| formula | space group | case | functional | remark | result |
|---|---|---|---|---|---|
| MgAl2O4 | R3m | -1.5% biaxial strain in the (0001) plane | DFT (PBE) | - | electron effective mass m* 0.38 m₀ |
| ordered Cs₀.₅Rb₀.₅Cl | P-3m1 | - | DFT (PBEsol) | without LO-TO splitting | ω_max(Γ) 145 cm⁻¹ |
| ZrSi2N4 | Pm | - | GFN1-xTB (tight binding) | - | mean atomic volume 12.7 Å³/atom |
| Te2Ta2Se9 | Fdd2 | - | DFT (PBE) | doubtful: it includes the strain energy of another functional's geometry | formation energy -0.24 eV atom⁻¹ |